Fe$_{6}$Ga (No. 166) by DFT-r2SCAN => density 8.06 g cm⁻³, energy relative to the most stable decomposition products 5 meV atom⁻¹, E$_{coh}$ per atom 4.48 eV/atom, N(E$_{F}$) 0.44 per eV per atom
CrO$_{5}$Pa (No. 57) by DFT-r2SCAN => density 6.43 g cm⁻³, energy relative to the most stable decomposition products 13 meV atom⁻¹, E$_{coh}$ per atom 6.28 eV/atom
Al$_{2}$Mg$_{9}$P$_{8}$ (No. 9) by DFT-r2SCAN => density 2.10 g cm⁻³, energy relative to the most stable decomposition products 89 meV atom⁻¹, E$_{coh}$ per atom 3.34 eV/atom
Ba$_{7}$Ca$_{8}$NiO$_{32}$ (No. 1) by DFT-r2SCAN => density 4.32 g cm⁻³, energy relative to the most stable decomposition products 116 meV atom⁻¹, E$_{coh}$ per atom 4.59 eV/atom
Fe$_{3}$MnSi$_{4}$Th$_{4}$ (No. 111) by DFT-r2SCAN => density 8.96 g cm⁻³, energy relative to the most stable decomposition products 33 meV atom⁻¹, E$_{coh}$ per atom 5.47 eV/atom, N(E$_{F}$) 0.52 per eV per atom
La15AgO24 (I4/m) by DFT-r2SCAN => density 6.29 g cm⁻³, energy relative to the most stable decomposition products 20 meV atom⁻¹, E$_{coh}$ per atom 6.70 eV/atom
AgAu$_{3}$Pt$_{2}$ (No. 63) by r²SCAN+rVV10 => density 18.37 g cm⁻³, energy relative to the most stable decomposition products 70 meV atom⁻¹, E$_{coh}$ per atom 4.44 eV/atom, N(E$_{F}$) 0.33 per eV per atom
CuIn$_{2}$S$_{4}$Tl (No. 121) by DFT-PBEsol => density 5.17 g cm⁻³, energy relative to the most stable decomposition products 146 meV atom⁻¹
MgHfPtZn (F-43m) by DFT-r2SCAN => density 11.71 g cm⁻³, energy relative to the most stable decomposition products 130 meV atom⁻¹, E$_{coh}$ per atom 4.39 eV/atom
K2LiAlAs2 (P-4m2) by r²SCAN+rVV10 => density 3.05 g cm⁻³, energy relative to the most stable decomposition products 51 meV atom⁻¹, E$_{coh}$ per atom 2.97 eV/atom
Ag$_{2}$F$_{2}$SSeSr$_{2}$ (No. 99) by r²SCAN+rVV10 => density 5.86 g cm⁻³, energy relative to the most stable decomposition products 1 meV atom⁻¹, E$_{coh}$ per atom 4.51 eV/atom
Nb$_{2}$O$_{7}$SiSr$_{2}$ (No. 4) by DFT-r2SCAN => density 5.12 g cm⁻³, E$_{coh}$ per atom 6.44 eV/atom
Nb$_{5}$Se$_{8}$ (No. 194) by r²SCAN+rVV10 => density 6.64 g cm⁻³, energy relative to the most stable decomposition products -21 meV atom⁻¹, E$_{coh}$ per atom 5.32 eV/atom, N(E$_{F}$) 0.33 per eV per atom
Cs6In5AlF18 (P-3m1) by r²SCAN+rVV10 => density 4.97 g cm⁻³, energy relative to the most stable decomposition products 46 meV atom⁻¹, E$_{coh}$ per atom 4.17 eV/atom
ordered Ga$_{1.5}$Al$_{0.5}$O$_{3}$ (No. 206) by DFT-r2SCAN => density 5.71 g cm⁻³, energy relative to the most stable decomposition products 37 meV atom⁻¹, E$_{coh}$ per atom 5.27 eV/atom
AsInTeZn (No. 160) by r²SCAN+rVV10 => density 5.64 g cm⁻³, energy relative to the most stable decomposition products 10 meV atom⁻¹, E$_{coh}$ per atom 2.91 eV/atom